Simulation summary

Compound  Symmetry  Case  Method  Result  experiment
Fe$_2$Mn$_5$S$_8$  P-42m, #111  transition: Curie  r2SCAN linear response  Weiss temperature from linear-response exchange parameters -1286 K  -
CsCoO2  C2/c  transition: Néel  PBE+U linear response  Weiss temperature from linear-response exchange parameters -1067 K; magnon band width W$_{mag}$ (linear-response method) 165 meV; linear-response magnon speed 55.4 km s⁻¹  -
Mn$_2$SrSb$_2$  P-3m1, #164  -  r2SCAN linear response  Weiss temperature from linear-response exchange parameters -1174 K  -
CoBiBa$_2$O$_6$  P4$_2$/mnm, #136  transition: Néel  PBE+U linear response  Weiss temperature from linear-response exchange parameters -502 K  -
NH$_4$FeS$_2$  C2/m, #12  transition: Néel  PBE linear response  Weiss temperature from linear-response exchange parameters -2809 K; magnon band width W$_{mag}$ (linear-response method) 278 meV; linear-response magnon speed 116.1 km s⁻¹  -
V$_2$Mn$_{15}$O$_{20}$  P-4, #81  transition: Curie  r2SCAN+U linear response  Weiss temperature from linear-response exchange parameters -870 K  -
NiYO$_3$  P2$_1$/c, #14  transition: Curie  PBE linear response  Weiss temperature from linear-response exchange parameters -208 K  -
Na2OsTaO6  P21/c  transition: Néel  r2SCAN linear response  Weiss temperature from linear-response exchange parameters -836 K; magnon band width W$_{mag}$ (linear-response method) 270 meV; linear-response magnon speed 108.9 km s⁻¹  -
VO  C2/m  transition: Néel  r2SCAN linear response  Weiss temperature from linear-response exchange parameters -1749 K; magnon band width W$_{mag}$ (linear-response method) 370 meV; linear-response magnon speed 106.8 km s⁻¹  -
orthorhombic YFeO3  Pnma  transition: Néel  r2SCAN linear response  Weiss temperature from linear-response exchange parameters -803 K; magnon band width W$_{mag}$ (linear-response method) 99 meV; linear-response magnon speed 34.2 km s⁻¹  -
MnNi4Al  Cmcm  transition: Curie  PBE linear response  Weiss temperature from linear-response exchange parameters 718 K; magnon band width W$_{mag}$ (linear-response method) 114 meV; spin-wave stiffness D from linear response 327 meV Å²  -
PdNiTl$_2$F$_6$  P4/mmm, #123  transition: Néel  r2SCAN linear response  Weiss temperature from linear-response exchange parameters -607 K; magnon band width W$_{mag}$ (linear-response method) 319 meV; linear-response magnon speed 65.9 km s⁻¹  -
Fe$_2$O$_3$  P2$_1$/m, #11  transition: Néel  PBE+U linear response  Weiss temperature from linear-response exchange parameters -1391 K  Fe2O3 (hematite, R-3c): Curie-Weiss temperature -2000 K
ReHfBa$_2$O$_6$  P4/mmm, #123  transition: Néel  r2SCAN linear response  Weiss temperature from linear-response exchange parameters -1097 K; magnon band width W$_{mag}$ (linear-response method) 269 meV; linear-response magnon speed 119.7 km s⁻¹  -
infinite-layer CuSrO$_2$  -  transition: Néel  PBE+U linear response  Weiss temperature from linear-response exchange parameters -371 K  -
MnNiK$_2$Cl$_6$  P4/m, #83  transition: Néel  r2SCAN linear response  Weiss temperature from linear-response exchange parameters -237 K; magnon band width W$_{mag}$ (linear-response method) 127 meV; linear-response magnon speed 16.4 km s⁻¹  -